DFT results

α-tristrontium phosphate (R-3m, #166) was studied in HSE06 hybrid DFT, where its computed minimum vertical gap between the valence and conduction bands equals 7.61 eV and its computed band gap with SOC equals 7.43 eV.
The (211) surface plane of LiNdSn2O6 (Pmc21, #26) was studied in r2SCAN meta-GGA (remark: may be polar), where its γ_surf equals 1.6 J/m2.
Within r2SCAN+rVV10, RhAuSn2 (P-3m1, #164) is found to have a volume of 20 Å³/atom.
Na2Hg2Se3 (C2/c, #15) was studied in DD-RSH-CAM with spin-orbit coupling, where its computed band gap equals 1.5 eV.
Within r2SCAN meta-GGA, Ti16C5N3 (R-3m, #166) (remark: the magnetic order is undecided) is found to have a largest atom-resolved magnetic moment of 0.06 Bohr magnetons, a magnetization of 0.04 T, a spin polarization ratio at the Fermi energy (absolute value) of 37 % and a lowest energy among non-FM spin configurations, referenced to FM of 2 meV per magnetic atom.
Mg3ZnTe4 (P1, #1) was studied in r2SCAN+rVV10, where its volume equals 32 Å³/atom.
Sr3In4Pb (Cmcm, #63) was studied in DFT (PBEsol), where its total magnetic moment per atom equals 0.0 μB per atom.
Within r2SCAN meta-GGA, Y5SbTe4 (I4/mmm, #139) is found to have a total magnetic moment per atom of 0.0 μB per atom.
Within r2SCAN+rVV10, Hg7Tl5 (C2/m) is found to have an E_f of 0.0 eV per atom.
The (110) surface of Pd2AuBi (Fm-3m) was studied in r2SCAN+rVV10, where its WF equals 4.7 eV.
Zr3TaN4 (R-3m, #166) was studied in r2SCAN meta-GGA, where its E_f equals -1.7 eV per atom.
Within r2SCAN meta-GGA, the (110) surface plane of ErMo2Al4 (I4/mmm, #139) is found to have a γ_surf of 1.9 J/m2.